DFT results

orthorhombic O<sub>10</sub>PaTa<sub>3</sub> in #70 was studied in DFT (r2SCAN), where its principal EFG component V<sub>zz</sub> at the Pa site equals -28.2 ×10²¹ V/m² and its asymmetry parameter of the electric field gradient at Pa equals 0.03. monoclinic HfN<sub>2</sub>TeTh in #11 was studied in DFT (r2SCAN), where its principal EFG component V<sub>zz</sub> at the Th site equals 19.5 ×10²¹ V/m², its asymmetry parameter of the electric field gradient at Th equals 0.53, its magnitude of C<sub>Q</sub>(Th) equals 1465 MHz, its highest Th NQR frequency equals 419 MHz, its principal EFG component V<sub>zz</sub> at the Hf site equals 34.8 ×10²¹ V/m² and its asymmetry parameter of the electric field gradient at Hf equals 0.25. Within DFT (r2SCAN), tetragonal MgNi<sub>4</sub>Si<sub>6</sub> in #121 is found to have a principal EFG component V<sub>zz</sub> at the Mg site of 0.60 ×10²¹ V/m², an asymmetry parameter of the electric field gradient at Mg of 0.00, a magnitude of C<sub>Q</sub>(Mg) of 2.89 MHz, a highest Mg NQR frequency of 0.868 MHz, a principal EFG component V<sub>zz</sub> at the Ni site of -2.12 ×10²¹ V/m² and an asymmetry parameter of the electric field gradient at Ni of 0.57. hexagonal GaHfNi<sub>2</sub> in #194 was studied in DFT (r2SCAN), where its principal EFG component V<sub>zz</sub> at the Ni site equals -3.72 ×10²¹ V/m², its asymmetry parameter of the electric field gradient at Ni equals 0.00, its magnitude of C<sub>Q</sub>(Ni) equals 14.6 MHz, its highest Ni NQR frequency equals 7.28 MHz, its principal EFG component V<sub>zz</sub> at the Hf site equals -14.6 ×10²¹ V/m² and its asymmetry parameter of the electric field gradient at Hf equals 0.00. tetragonal AlAuZr<sub>2</sub> in #123 was studied in DFT (r2SCAN), where its principal EFG component V<sub>zz</sub> at the Zr site equals 1.69 ×10²¹ V/m², its asymmetry parameter of the electric field gradient at Zr equals 0.00, its magnitude of C<sub>Q</sub>(Zr) equals 7.17 MHz, its highest Zr NQR frequency equals 2.15 MHz, its principal EFG component V<sub>zz</sub> at the Al site equals -2.71 ×10²¹ V/m² and its asymmetry parameter of the electric field gradient at Al equals 0.00. Within r2SCAN+rVV10, monoclinic Pt<sub>2</sub>SeTe<sub>3</sub>Y<sub>6</sub> in #12 is found to have a principal EFG component V<sub>zz</sub> at the Se site of 2.22 ×10²¹ V/m² and an asymmetry parameter of the electric field gradient at Se of 0.15. Within DFT (r2SCAN), LaMg2 in P63/mmc is found to have a principal EFG component V<sub>zz</sub> at the La site of 3.67 ×10²¹ V/m², an asymmetry parameter of the electric field gradient at La of 0.00, a magnitude of C<sub>Q</sub>(La) of 18.3 MHz and a highest La NQR frequency of 3.91 MHz. Within DFT (r2SCAN), monoclinic CuIn<sub>2</sub>La<sub>8</sub> in #12 is found to have a principal EFG component V<sub>zz</sub> at the Cu site of 3.81 ×10²¹ V/m², an asymmetry parameter of the electric field gradient at Cu of 0.27, a magnitude of C<sub>Q</sub>(Cu) of 20.2 MHz, a highest Cu NQR frequency of 10.2 MHz, a principal EFG component V<sub>zz</sub> at the In site of -5.96 ×10²¹ V/m² and an asymmetry parameter of the electric field gradient at In of 0.84.